intermetallic HfZr2Co9 (R-3m), (0001)-plane biaxial strain: +2%, cell clamped out of plane
functional: DFT-r2SCAN
average nearest-neighbor distance: 2.468 Å
shortest center-to-vertex distance in the Hf coordination polyhedron: 2.783 Å
first-shell Hf bond distance (max.): 3.241 Å

PtCu6Al7 (P2/m)
functional: DFT-r2SCAN
electronic DOS in a window of about ±0.4 eV centered on the Fermi energy: 0.250 states/eV per atom

zinc nitride Zn4N (Pm-3m)
functional: DFT-r2SCAN
average volume per atom: 13.9 A^3/atom

zirconium vanadium boride Zr2V2B3 (C2/m)
functional: PET-OMAD-S (machine-learned potential)
bulk modulus K: 140 GPa

SrPd2GaP (I4mm)
functional: DFT-r2SCAN
electronic DOS in a window of about ±0.2 eV centered on the Fermi energy: 0.536 states/eV per atom

B1 O2 Se1 Y1 (Cmc2_1), -1.2% uniaxial deformation along [010]
functional: SG4
energy relative to the unstrained structure: 0.640 meV per atom
tension-positive uniaxial stress: -0.741 GPa

barium strontium iron oxide BaSrFe2O6 (P4/mmm)
functional: HSE12s
calculated bandgap energy: 0.00 eV

intermetallic Ta2MnRu3 (P4/mmm)
functional: PET-OMat-S (machine-learned potential)
bulk modulus K: 215 GPa